HSE06-D3(BJ)//r2SCAN+rVV10 gives the reaction H* + H* → H2(g) (recombinative desorption) at two bonded surface atoms (Ga-H and P-H) on otherwise clean GaP(110) (1.25 nm² cell) (remark: r2SCAN+rVV10 missed its lab check on barriers; a higher saddle may lie on the way; a state may be no true minimum) a reverse barrier from the adsorbed products of 1.34 eV.
LC-ωPBE predicts that a Si dangling bond (backed by three Si, a model of the Pb1 centre) near the interface of SiO2/Si(001) interface (model 2) (1.1 Å into the Si from interface 2, total charge 0, reaction: Si• + HF → Si-F + H) (remark: one path at one site in one model; the released atom ends up bonded, not free; an end point may not be fully relaxed; the products have a lower arrangement; not checked against measurements) has an E_a,rev of 1.62 eV and an energy difference between final and initial states, E_f − E_i of -0.09 eV.
RPBE//r2SCAN+rVV10 predicts that the reaction N-H* + Cu(acac)2 → N-Cu(acac)* + Hacac (first ligand exchange) on β-Si3N4(0001) with 6.0 NH2 and 6.0 NH per nm² (1.50 nm² cell) (remark: r2SCAN+rVV10 missed its lab check on barriers; a higher saddle may lie on the way; the saddle covers only a later part of the step; the saddle covers only part of the step) has a reverse barrier from the adsorbed products of 0.06 eV.
HSE06 predicts that an O vacancy near the interface of orthorhombic HfO2(100) on amorphous SiO2 (5.0 Å into the amorphous SiO2 from interface 1, total charge 0, reaction: Si-Si + a free H atom → Si• + H-Si, or a bridge of H) (remark: one path at one site in one model; an end point may not be fully relaxed; may include a change elsewhere in the stack; more than one step, with one saddle converged; the path dips below its end; not checked against measurements) has an E_a,rev of 1.32 eV.
HSE06-D3(BJ)//r2SCAN+rVV10 gives the reaction O-AlMeCl* + H2O → O-AlCl(OH)* + CH4 (co-reactant's ligand exchange; following O-H* + AlMe2Cl → O-AlMeCl* + CH4; the grafted Al is bonded to one O and one OH of the surface) on hydroxylated hexagonal La2O3(0001) surface with 10.0 OH/nm² (1.20 nm² cell) (remark: r2SCAN+rVV10 missed its lab check on barriers; a higher saddle may lie on the way; the barrier may be largely the molecule's release from another site; the saddle covers only a later part of the step; the saddle covers only part of the step) a reverse barrier from the adsorbed products of 2.05 eV.
r²SCAN gives V_O near the a-La2O3/a-SiO2 interface (1.2 Å into the amorphous SiO2 from interface 1, total charge 0, reaction: Si-Si + H2O → Si-OH + H-Si) (remark: one path at one site in one model; a route with other bond changes is lower; not checked against measurements) an E_a,rev of 3.12 eV.
HISS predicts that an O vacancy near the interface of a-Al2O3 on ML MoS2 (1.5 Å into the amorphous Al2O3 from interface 1, total charge +2, reaction: H in the O vacancy + H on a nearby anion → the vacancy + H2) (remark: one path at one site in one model; may include a change elsewhere in the stack; the products have a lower arrangement; not checked against measurements) has an E_a,rev of 0.79 eV and an energy difference between final and initial states, E_f − E_i of 0.82 eV.
HISS predicts that an O vacancy near the interface of Al2O3 on Al0.25Ga0.75N(0001) (1.7 Å into the amorphous Al2O3 from interface 2, the N face, (000-1), of Al0.25Ga0.75N against Al2O3, total charge +1, reaction: H in the O vacancy → the vacancy + H on a nearby anion) (remark: one path at one site in one model; a higher saddle may be missing; the products have a lower arrangement; not checked against measurements) has an E_a,rev of 0.58 eV.
rev-vdW-DF2//r2SCAN+rVV10 predicts that the etch step Cl(g) → Cl (on its neighbour Si), with the surface's Si-Si parted (the first reaction of Cl• near the C-Si back bond of (*Si)2CCl2; once the site has reacted with 1 Cl2; C in place of the reacting Si atom) on Cl-terminated Si(100)-(2×1), one Cl per dimer atom (1.18 nm² cell) (remark: r2SCAN+rVV10 missed its lab check on barriers; a lower path may exist; another bond may react more easily; includes the strain of a crowded layer; its electronic state is in doubt; semilocal DFT tends to lower or remove radicals' barriers; the etchant has already bound at the start; the path was followed in a higher electronic state; the saddle covers only part of the step; the saddle may be that of another motion) has a reverse reaction barrier of 1.23 eV.
HSE06 predicts that a Si dangling bond (backed by three Si, a model of the Pb1 centre) near the interface of Si(001)/Si4O5N2 interface (1.0 Å into the Si from interface 2, total charge 0, reaction: Si-F → bare Si + F in a nearby bond) (remark: one path at one site in one model; the bonds that change differ from those named; may include a change elsewhere in the stack; the end is hardly a minimum; the products have a lower arrangement; not checked against measurements) has an E_a,rev of 0.03 eV and an energy difference between final and initial states, E_f − E_i of 2.40 eV.
RPBE//r2SCAN+rVV10 predicts that the etch step *AlCl2 + HCl(g) → *AlCl2-Cl + H (on 1 Cl) (HCl splitting its H-Cl bond; once the site has reacted with 2 HCl) on adsorbate-free α-Al2O3(1-102) (1.22 nm² cell) (remark: not checked against measurements; a lower path may exist; other bonds change too; the product isn't quite the equation's) has an E_a,rev of 0.46 eV.
HISS predicts that a Si dangling bond (backed by two Si and one Ge, a model of the Pb1 centre) near the interface of SiO2 on Si0.5Ge0.5(001) pseudomorphic to Si (1.0 Å into the Si0.5Ge0.5 from interface 1, total charge -1, reaction: Si-H + H in a bond of the channel → bare Si + H2) (remark: one path at one site in one model; the bonds that change differ from those named; the products have a lower arrangement; the same calculation in HSE06 missed its lab check) has an E_a,rev of 1.26 eV and an energy difference between final and initial states, E_f − E_i of 0.19 eV.